DFT results

1. cluster of 5 Ir atoms on Cu(100), adsorption only, no surface reaction: DFT-PBEsol (remark: the same calculation in r2SCAN+rVV10 missed its lab check; a larger cell may hold a lower, longer shape) energy of the heaped or upright form less the flat-lying form 0.58 eV
2. amorphous Si3N4 with 4.3×10¹⁴ cm⁻² NH2 and 4.3×10¹⁴ cm⁻² NH, (benzene)(1,3-cyclohexadiene)ruthenium adsorbed on a full inhibitor layer of acetylacetone (enol) (bound by Hacac + NH2* → C5H7O2* + NH3; 3.4 per nm²), 1.16 nm² slab cell, gas phase at 10 Pa: transition-state theory on HSE06-D3(BJ)//r²SCAN+rVV10 (remark: not checked against measurements; one patch of a glass that a learned potential made; the slab has a lower form; with estimated vibrations) log10 of the equilibrium fractional coverage by the intact molecule at 250 °C, ignoring reactions -8.6
3. the reaction CO2* → CO* + O* on Ru(0001) precovered with 9.8 CO per nm², 1.02 nm² cell: harmonic transition-state theory on rev-vdW-DF2 (remark: this method missed its lab check on clean surfaces' barriers; the barrier may be too high, as the path starts above the reactants' lowest state) log10 k_fwd (s⁻¹) at 200 °C 4.4, log10 k_fwd (s⁻¹) at 300 °C 5.6, log10 k_fwd (s⁻¹) at 400 °C 6.5, log10 of the reverse reaction rate per site in s⁻¹ at unit coverages and 300 °C 0.9
4. a single Mo adatom on fcc Co(100): RPBE d_min(adatom–Co) at the saddle point of the lowest-energy hopping path 2.14 Å, height h at the TS of the most favorable hop, above the top atom of the clean surface 1.50 Å, q_Bader(TS), lowest-barrier hop 0.37 e, size of the adatom's Hirshfeld spin moment at the activated state of the easiest hop 1.52 Bohr magnetons